When the gas-phase dissociation MoOI2⁻ → MoI2⁻ + O is calculated with ωB97M-V//ωB97X-D3(BJ) (remark: not checked against measurements), the dissociation energy at 0 K is 6.02 eV.
We ran PBE0-D3(BJ)//ωB97X-D3(BJ) on the gas-phase dissociative ionization e⁻ + Co(NH2)(chd) → Co(chd)⁺ + NH2 + 2 e⁻ (chd: 1,3-cyclohexadiene) (remark: not checked against measurements; a ground state's spin is unsure) and found that its thermochemical threshold energy at 0 K is 9.23 eV.
We ran RPBE on Si substituting for Al at the (101)[010] symmetric tilt grain boundary in θ-CuAl2 (one solute atom per 0.92 nm²) (remark: not checked against measurements; a lower structure of the clean boundary exists) and found that its Rice-Wang change in the work of separation per solute atom (negative if embrittling) (solute at its most stable site on either fracture surface) is -0.30 eV.
When polar orthorhombic (Pca21) ZrO2 with Ga on 6.25% of the cation sites and compensating vacancies on 1.56% of the O sites ((001) film at -3% biaxial strain, one quasi-random Zr30Ga2O63 cell, single domain, axis 1 the long one and 3 along the polarization as counted from fluorite) is calculated with DFT-PBEsol (remark: not checked against measurements), the piezoelectric constant e31 is 0.49 C/m², the piezoelectric constant e32 is -2.09 C/m², the piezoelectric constant e15 is 0.17 C/m² and the piezoelectric constant e24 is 1.16 C/m².
We ran r²SCAN ΔSCF on r²SCAN+rVV10 geometries on a C atom (in C5H5Mg; bonded to H, 2 C and Mg; one of 5 alike) of reacted MgCp2 (split into C5H5Mg (on Al and Ru) and C5H5 (on Ru)) on clean RuAl(110) slab (areal coverage of 1.00 per square nanometer) (remark: not checked against measurements; other products may be lower; a charge-transfer final state, so the main line may lie higher) and found that its core-level C 1s binding-energy shift (relative to C bonded to H, 2 C and Mg in gaseous MgCp2, after adding the adsorbate-free surface's work function) is -0.97 eV and its final-state (screening) part of the C 1s shift (relative to C bonded to H, 2 C and Mg in gaseous MgCp2, after adding the adsorbate-free surface's work function) is -1.66 eV.
When the gas-phase dissociative electron attachment e⁻ + CFCl2I → CFClI⁻ + Cl is calculated with PBE0-D3(BJ)//ωB97X-D3(BJ) (remark: not checked against measurements), the thermochemical threshold energy at 0 K is 0.91 eV.
When a vacuum-separated HfO2 (001) slab containing 6 cation layers and constructed from the monoclinic structure (space group P21/c) (H2O adsorbed on both faces, 2 per 26 Å² on each) is calculated with r²SCAN+rVV10 (remark: not checked against measurements), the mean bond length of O bound to 2 cations (at the surface) is 2.04 Å, the mean Bader charge of O bound to 2 cations (at the surface) is -1.28 e, the mean bond length of O bound to 3 cations (at the surface) is 2.09 Å, the mean Bader charge of O bound to 3 cations (at the surface) is -1.30 e, the mean bond length of O bound to 4 cations (at the surface) is 2.20 Å and the mean Bader charge of O bound to 4 cations (at the surface) is -1.34 e.
When an In atom (with a share of the trapped electrons; neighbours O at 2.11, 2.26, 2.26 and 2.30 Å; nearest metal Zn at 2.55 Å; 1.87 Å from the defect) at an O vacancy holding one H (charge -1; as H on metal; the missing O was bonded to 3 In and 1 Zn; nearest metals Zn at 1.6 Å, In at 1.9 Å, In at 2.4 Å, In at 2.4 Å and Ga at 3.5 Å) in non-crystalline InGaZnO4 is calculated with HSE06 ΔSCF on r²SCAN geometries (remark: not checked against measurements; a learned potential made the glass; metals trap two of the electrons, and in HSE06 such forms are almost never as stable as charge +1; without the cell's charged background, about 0.2 eV higher per unit of positive charge), the core-level In 3d binding-energy shift (relative to its element's mean in the defect-free film) is -0.53 eV.